Calculated properties

formula; space group; case; method; remark; result
As2CaZn2; P-3m1; Zn-on-As antisite; r2SCAN with HSE06 band edges; -; "charge-state transition level (-2/-3) referenced to the VBM 1.22 eV; charge-state transition level (-2/-3) under the CBM 0.07 eV"
ordered GaSb0.125As0.875; F-43m; Si on the Ga site, on the 16e position, fractional coordinates 0.13, 0.13, 0.13; HSE06; -; "charge-state transition level (+1/0) referenced to the VBM 0.91 eV; charge-state transition level (+1/0) under the CBM 0.00 eV"
C3N6Y2; C2/m; N interstitial; DD-RSH-CAM; further charges may be stable; "charge-state transition level (+2/+1) referenced to the VBM 1.04 eV; charge-state transition level (+2/+1) under the CBM 3.49 eV; charge-state transition level (+1/0) referenced to the VBM 1.91 eV; charge-state transition level (+1/0) under the CBM 2.63 eV; charge-state transition level (0/-1) referenced to the VBM 2.84 eV; charge-state transition level (0/-1) under the CBM 1.70 eV"
Y2ZnS4; Pnma; S on Zn's site; HSE06; -; "charge-state transition level (+2/+1) referenced to the VBM 0.84 eV; charge-state transition level (+2/+1) under the CBM 2.55 eV; charge-state transition level (+1/0) referenced to the VBM 0.90 eV; charge-state transition level (+1/0) under the CBM 2.48 eV; charge-state transition level (0/-2) referenced to the VBM 1.46 eV; charge-state transition level (0/-2) under the CBM 1.93 eV"
chalcopyrite-type GeP2Zn; -; Sb on the Ge site; r2SCAN with HSE06 band edges; -; "charge-state transition level (+1/0) referenced to the VBM 1.43 eV; charge-state transition level (+1/0) under the CBM 0.46 eV; charge-state transition level (0/-1) referenced to the VBM 1.71 eV; charge-state transition level (0/-1) under the CBM 0.18 eV"
baddeleyite-type HfO2; -; In on the Hf site paired with a Cu interstitial; r2SCAN; "the host may rearrange around In_Hf–Cu_i(-2); the host may rearrange around In_Hf–Cu_i(-3); some electrons of In_Hf–Cu_i(-3) may be the host's own; a lower state of In_Hf–Cu_i(-3) may be missing"; charge-state transition level (-2/-3) referenced to the VBM 4.54 eV
MgSc2Se4 spinel; -; Zr on the Sc site; DD-RSH-CAM; -; "charge-state transition level (+1/0) referenced to the VBM 2.05 eV; charge-state transition level (+1/0) under the CBM 0.43 eV"
ordered Ga0.5Al0.5Sb; R3m; C on the Sb site, site 3a: 0 0 0.12; HSE06; -; "charge-state transition level (0/-1) referenced to the VBM 0.03 eV; charge-state transition level (0/-1) under the CBM 1.02 eV"